Calculated properties

crystal & space group & method & result \\
\hline
Zr5Ge3O & P63/mcm & DFT-r2SCAN & spectral reflectance R(λ) at 450 nm 47 %; spectral reflectance R(λ) at 550 nm 45 %; spectral reflectance R(λ) at 633 nm 47 %; spectral reflectance R(λ) at 650 nm 47 % \\
CaCo4Si6 & I-42m & DFT-r2SCAN & N(EF) 0.30 per eV per atom \\
hexagonal MoNiP2 & P6_3/mmc, hexagonal & DFT-r2SCAN & lightness (L*) 75; a* 2; b* value -2; C*ab 3 \\
tetragonal LaIrAuSn2 & P4/nmm, tetragonal & DFT-r2SCAN & Im ε_inter at ħω = 3 eV 10; Im ε_inter at ħω = 5 eV 7.4 \\
tetragonal Sr2Ag4ZnSn3 & P-4m2, tetragonal & DFT-r2SCAN & spectral reflectance R(λ) at 450 nm 43 %; spectral reflectance R(λ) at 550 nm 63 %; spectral reflectance R(λ) at 633 nm 64 %; spectral reflectance R(λ) at 650 nm 65 % \\
hexagonal Sr2Ca2Zn3Si5 & P-6m2, hexagonal & DFT-r2SCAN & small-sphere absorption in water over the 400–700 nm range 16 μm²/μm³; small-sphere absorption in water over the 700–1350 nm range 6.6 μm²/μm³ \\
Sr2Ag3AuSn4 & P-4m2 & DFT-r2SCAN & average net Bader charge per Sr atom 1.43 e; average net Bader charge per Ag atom -0.56 e; average net Bader charge per Au atom -0.94 e; average net Bader charge per Sn atom -0.06 e \\
trigonal NaMgTeI & P3m1, trigonal & r²SCAN+rVV10 & mean atoms-in-molecules (AIM) basin volume for Na 10.1 Å3; mean atoms-in-molecules (AIM) basin volume for Mg 7.5 Å3; mean atoms-in-molecules (AIM) basin volume for Te 58.3 Å3; mean atoms-in-molecules (AIM) basin volume for I 56.4 Å3 \\
orthorhombic NdGeSi & Imma, orthorhombic & DFT-r2SCAN & Im ε_inter at ħω = 3 eV 14; Im ε_inter at ħω = 5 eV 11 \\
tetragonal YIr2Al9 & I4_1/amd, tetragonal & DFT-r2SCAN & Im ε_inter at ħω = 3 eV 17; Im ε_inter at ħω = 5 eV 11 \\
SrSn(PO4)2 & P-3 & DFT-r2SCAN & mean atoms-in-molecules (AIM) basin volume for Sr 17.7 Å3; mean atoms-in-molecules (AIM) basin volume for Sn 9.4 Å3; mean atoms-in-molecules (AIM) basin volume for P 2.8 Å3; mean atoms-in-molecules (AIM) basin volume for O 15.1 Å3 \\
orthorhombic SrBiCuS3 & Pnma, orthorhombic & DFT-r2SCAN & mean energy of the filled sulfur 3p states measured from the valence band edge -3.11 eV \\
rhombohedral KInAl2Cl8 & R-3, rhombohedral & r²SCAN+rVV10 & V/N 28.1 Å³/atom \\
TiNiAs2 & Pnma & DFT-r2SCAN & lightness (L*) 75; a* 2; b* value 1; C*ab 2 \\
tetragonal NbRuPtZn & I-4m2, tetragonal & DFT-r2SCAN & mean atoms-in-molecules (AIM) basin volume for Nb 12.3 Å3; mean atoms-in-molecules (AIM) basin volume for Ru 16.8 Å3; mean atoms-in-molecules (AIM) basin volume for Pt 19.3 Å3; mean atoms-in-molecules (AIM) basin volume for Zn 11.3 Å3 \\
orthorhombic Fr3NaBr4 & Cmmm, orthorhombic & r²SCAN+rVV10 & conduction-band effective mass 0.36 mₑ \\
orthorhombic LaAg3 & Cmcm, orthorhombic & DFT-r2SCAN & Im ε_inter at ħω = 3 eV 7.1; Im ε_inter at ħω = 5 eV 6.3 \\
trigonal Ba3U2NpO9 & P-3m1, trigonal & r²SCAN+U & local magnetic moment on U 1.63 Bohr magnetons; local magnetic moment on Np 2.59 Bohr magnetons \\
cubic Rh2Ge & Fm-3m, cubic & DFT-r2SCAN & lightness (L*) 76; a* 4; b* value 7; C*ab 8 \\
KMn2VCl8 & C2/m & r²SCAN+U+rVV10 & conduction-band density-of-states effective mass 9.8 mₑ; effective density of states for electrons at T = 300 K 7.7e+20 per cm³; E(next same-spin CB) − E(lowest CB) 1.26 eV; hole effective mass mh* 6.4 mₑ; hole DOS mass mdh 5.9 mₑ; 300 K effective density of valence-band states NV 3.6e+20 per cm³ \\
cubic ZnSc2Se4 & Fd-3m, cubic & DFT-r2SCAN & elastic stiffness C11 97.7 GPa; elastic stiffness C12 54.0 GPa; elastic stiffness C44 36.7 GPa \\
hexagonal Mn2GeC & P6_3/mmc, hexagonal & DFT-r2SCAN & average net Bader charge per Mn atom 0.90 e; average net Bader charge per Ge atom -0.43 e; average net Bader charge per C atom -1.36 e \\
orthorhombic Sc2Ir3Ga5 & Cmc2_1, orthorhombic & DFT-r2SCAN & 4p orbital population per Ga atom (occupied states) 2.2; occupied Ga 4p band center relative to the Fermi level -3.79 eV \\
CaZnBi2 & I4/mmm & r²SCAN+rVV10 & N(EF) 0.17 per eV per atom \\